Simulation summary

r2SCAN predicts that Ba<sub>2</sub>PbAmO<sub>6</sub> (space group No. 2) has an n-type DOS effective mass of 1.6 mₑ, an effective conduction band density of states (300 K) of 4.9e+19 cm⁻³, an energy of the next same-spin conduction band above the lowest conduction band of 0.58 eV, an energy separation to the opposite-spin conduction band minimum of 1.15 eV, an effective mass of holes of 1.2 mₑ and a density-of-states mass m<sub>d</sub>* for holes of 1.3 mₑ.
r²SCAN+U predicts that Ca<sub>2</sub>LaFe<sub>3</sub>O<sub>8</sub> (space group No. 26) has an n-type DOS effective mass of 12 mₑ, an effective conduction band density of states (300 K) of 1.1e+21 cm⁻³, an energy of the next same-spin conduction band above the lowest conduction band of 0.00 eV, an effective mass of holes of 0.95 mₑ, a density-of-states mass m<sub>d</sub>* for holes of 2.3 mₑ and a hole effective density of states (Nv) at room temperature of 8.9e+19 cm⁻³.
r²SCAN+rVV10 gives Rb<sub>2</sub>Mg<sub>5</sub>As<sub>4</sub> (space group No. 63) an n-type DOS effective mass of 0.15 mₑ, an effective conduction band density of states (300 K) of 1.5e+18 cm⁻³, an energy separation between the two lowest conduction bands of 0.68 eV, an effective mass of holes of 0.81 mₑ, a density-of-states mass m<sub>d</sub>* for holes of 2.9 mₑ and a hole effective density of states (Nv) at room temperature of 1.2e+20 cm⁻³.
r²SCAN+rVV10 predicts that C<sub>3</sub>H<sub>7</sub>NO (space group No. 2) has an n-type DOS effective mass of 3.1 mₑ, an effective conduction band density of states (300 K) of 1.4e+20 cm⁻³, an energy separation between the two lowest conduction bands of 0.15 eV, an effective mass of holes of 4.6 mₑ, a density-of-states mass m<sub>d</sub>* for holes of 6.1 mₑ and a hole effective density of states (Nv) at room temperature of 3.8e+20 cm⁻³.
r2SCAN gives YScO<sub>2</sub>S (space group No. 11) an n-type DOS effective mass of 1.4 mₑ, an effective conduction band density of states (300 K) of 4.3e+19 cm⁻³, an energy separation between the two lowest conduction bands of 0.00 eV, an effective mass of holes of 1.1 mₑ, a density-of-states mass m<sub>d</sub>* for holes of 2.0 mₑ and a hole effective density of states (Nv) at room temperature of 6.9e+19 cm⁻³.
r²SCAN+rVV10 predicts that Rb3Ag2Cl5 (space group Immm) has an n-type DOS effective mass of 0.48 mₑ, an effective conduction band density of states (300 K) of 8.4e+18 cm⁻³, an energy separation between the two lowest conduction bands of 1.17 eV, an effective mass of holes of 1.5 mₑ, a density-of-states mass m<sub>d</sub>* for holes of 4.2 mₑ and a hole effective density of states (Nv) at room temperature of 2.2e+20 cm⁻³.
r²SCAN+rVV10 predicts that C<sub>12</sub>H<sub>14</sub>N<sub>2</sub>O<sub>6</sub>S (space group No. 15) has an n-type DOS effective mass of 4.3 mₑ, an effective conduction band density of states (300 K) of 2.2e+20 cm⁻³, an energy separation between the two lowest conduction bands of 0.00 eV, an effective mass of holes of 7.2 mₑ, a density-of-states mass m<sub>d</sub>* for holes of 11 mₑ and a hole effective density of states (Nv) at room temperature of 8.5e+20 cm⁻³.
r²SCAN+rVV10 gives ordered Cd<sub>0.5</sub>Zn<sub>0.5</sub>Se (space group No. 8) an n-type DOS effective mass of 0.11 mₑ, an effective conduction band density of states (300 K) of 9.3e+17 cm⁻³, an energy separation between the two lowest conduction bands of 1.41 eV, an effective mass of holes of 0.64 mₑ, a density-of-states mass m<sub>d</sub>* for holes of 0.96 mₑ and a hole effective density of states (Nv) at room temperature of 2.4e+19 cm⁻³.
r²SCAN+rVV10 predicts that AsCl<sub>3</sub> (space group No. 19) has an n-type DOS effective mass of 2.0 mₑ, an effective conduction band density of states (300 K) of 7.3e+19 cm⁻³, an energy separation between the two lowest conduction bands of 0.00 eV, an effective mass of holes of 4.3 mₑ, a density-of-states mass m<sub>d</sub>* for holes of 12 mₑ and a hole effective density of states (Nv) at room temperature of 1e+21 cm⁻³.
r²SCAN+rVV10 gives C<sub>26</sub>H<sub>34</sub>Br<sub>2</sub>N<sub>2</sub> (space group No. 2) an n-type DOS effective mass of 5.7 mₑ, an effective conduction band density of states (300 K) of 3.4e+20 cm⁻³, an energy separation between the two lowest conduction bands of 0.02 eV, a density-of-states mass m<sub>d</sub>* for holes of 19 mₑ, a hole effective density of states (Nv) at room temperature of 2.1e+21 cm⁻³ and a splitting of the top two valence bands of 0.09 eV.
r2SCAN predicts that Tl<sub>2</sub>Cd<sub>2</sub>UO<sub>6</sub> (space group No. 12) has an n-type DOS effective mass of 33 mₑ, an effective conduction band density of states (300 K) of 4.8e+21 cm⁻³, an energy separation between the two lowest conduction bands of 0.55 eV, an effective mass of holes of 0.76 mₑ, a density-of-states mass m<sub>d</sub>* for holes of 0.79 mₑ and a hole effective density of states (Nv) at room temperature of 1.8e+19 cm⁻³.
r2SCAN gives CdAl<sub>2</sub>SeS<sub>3</sub> (space group No. 1) an n-type DOS effective mass of 0.28 mₑ, an effective conduction band density of states (300 K) of 3.6e+18 cm⁻³, an energy separation between the two lowest conduction bands of 0.63 eV, an effective mass of holes of 2.3 mₑ, a density-of-states mass m<sub>d</sub>* for holes of 4.1 mₑ and a hole effective density of states (Nv) at room temperature of 2.1e+20 cm⁻³.
r2SCAN gives LaYbO<sub>3</sub> perovskite an n-type DOS effective mass of 19 mₑ, an effective conduction band density of states (300 K) of 2.1e+21 cm⁻³, an energy of the next same-spin conduction band above the lowest conduction band of 0.00 eV, an energy separation to the opposite-spin conduction band minimum of 3.30 eV, an effective mass of holes of 2.3 mₑ and a density-of-states mass m<sub>d</sub>* for holes of 1.4 mₑ.
r²SCAN+rVV10 predicts that BaSnS<sub>2</sub> (space group No. 26) has an n-type DOS effective mass of 0.35 mₑ, an effective conduction band density of states (300 K) of 5.3e+18 cm⁻³, an energy separation between the two lowest conduction bands of 0.34 eV, an effective mass of holes of 0.44 mₑ, a density-of-states mass m<sub>d</sub>* for holes of 0.44 mₑ and a hole effective density of states (Nv) at room temperature of 7.3e+18 cm⁻³.
r2SCAN predicts that GeSiON<sub>2</sub> (space group No. 8) has an n-type DOS effective mass of 0.45 mₑ, an effective conduction band density of states (300 K) of 7.6e+18 cm⁻³, an energy separation between the two lowest conduction bands of 2.40 eV, an effective mass of holes of 3.0 mₑ, a density-of-states mass m<sub>d</sub>* for holes of 4.6 mₑ and a hole effective density of states (Nv) at room temperature of 2.4e+20 cm⁻³.
r2SCAN predicts that orthorhombic LaTaO<sub>4</sub> has an n-type DOS effective mass of 1.8 mₑ, an effective conduction band density of states (300 K) of 5.8e+19 cm⁻³, an energy separation between the two lowest conduction bands of 0.00 eV, an effective mass of holes of 3.5 mₑ, a density-of-states mass m<sub>d</sub>* for holes of 11 mₑ and a hole effective density of states (Nv) at room temperature of 8.8e+20 cm⁻³.
r²SCAN+rVV10 predicts that Cd5PoS4 (space group I-4m2) has an n-type DOS effective mass of 0.086 mₑ, an effective conduction band density of states (300 K) of 6.3e+17 cm⁻³, an energy separation between the two lowest conduction bands of 1.84 eV, an effective mass of holes of 0.46 mₑ, a density-of-states mass m<sub>d</sub>* for holes of 2.9 mₑ and a hole effective density of states (Nv) at room temperature of 1.2e+20 cm⁻³.
r2SCAN gives Ca<sub>3</sub>NbAs<sub>3</sub>O (space group No. 62) an n-type DOS effective mass of 2.3 mₑ, an effective conduction band density of states (300 K) of 8.5e+19 cm⁻³, an energy separation between the two lowest conduction bands of 0.00 eV, an effective mass of holes of 1.8 mₑ, a density-of-states mass m<sub>d</sub>* for holes of 2.7 mₑ and a hole effective density of states (Nv) at room temperature of 1.1e+20 cm⁻³.
r²SCAN+rVV10 gives C3H10ClN3S (space group P-1) an n-type DOS effective mass of 3.7 mₑ, an effective conduction band density of states (300 K) of 1.8e+20 cm⁻³, an energy separation between the two lowest conduction bands of 0.01 eV, an effective mass of holes of 12 mₑ, a density-of-states mass m<sub>d</sub>* for holes of 14 mₑ and a hole effective density of states (Nv) at room temperature of 1.3e+21 cm⁻³.
r²SCAN+rVV10 predicts that C<sub>12</sub>H<sub>8</sub>Cl<sub>6</sub>O<sub>2</sub> (space group No. 2) has an n-type DOS effective mass of 7.9 mₑ, an effective conduction band density of states (300 K) of 5.5e+20 cm⁻³, an energy separation between the two lowest conduction bands of 0.31 eV, an effective mass of holes of 15 mₑ, a density-of-states mass m<sub>d</sub>* for holes of 11 mₑ and a hole effective density of states (Nv) at room temperature of 9e+20 cm⁻³.
r2SCAN predicts that Mn<sub>2</sub>Ti<sub>3</sub>S<sub>8</sub> (space group No. 12) has an n-type DOS effective mass of 1.6 mₑ, an effective conduction band density of states (300 K) of 5.3e+19 cm⁻³, an energy of the next same-spin conduction band above the lowest conduction band of 0.19 eV, an effective mass of holes of 2.3 mₑ, a density-of-states mass m<sub>d</sub>* for holes of 3.7 mₑ and a hole effective density of states (Nv) at room temperature of 1.8e+20 cm⁻³.
r²SCAN+rVV10 predicts that Sr<sub>6</sub>Bi<sub>2</sub>PN (space group No. 14) has an n-type DOS effective mass of 0.13 mₑ, an effective conduction band density of states (300 K) of 1.2e+18 cm⁻³, an energy separation between the two lowest conduction bands of 0.13 eV, an effective mass of holes of 0.59 mₑ, a density-of-states mass m<sub>d</sub>* for holes of 0.65 mₑ and a hole effective density of states (Nv) at room temperature of 1.3e+19 cm⁻³.
r²SCAN+rVV10 predicts that C<sub>11</sub>H<sub>16</sub>N<sub>2</sub>O<sub>3</sub> (space group No. 2) has an n-type DOS effective mass of 9.4 mₑ, an effective conduction band density of states (300 K) of 7.2e+20 cm⁻³, an energy separation between the two lowest conduction bands of 0.07 eV, an effective mass of holes of 6.1 mₑ, a density-of-states mass m<sub>d</sub>* for holes of 5.0 mₑ and a hole effective density of states (Nv) at room temperature of 2.8e+20 cm⁻³.
r²SCAN+U predicts that double perovskite Ca<sub>2</sub>FeWO<sub>6</sub> has an n-type DOS effective mass of 2.3 mₑ, an effective conduction band density of states (300 K) of 8.6e+19 cm⁻³, an energy of the next same-spin conduction band above the lowest conduction band of 0.00 eV, an effective mass of holes of 8.2 mₑ, a density-of-states mass m<sub>d</sub>* for holes of 14 mₑ and a hole effective density of states (Nv) at room temperature of 1.4e+21 cm⁻³.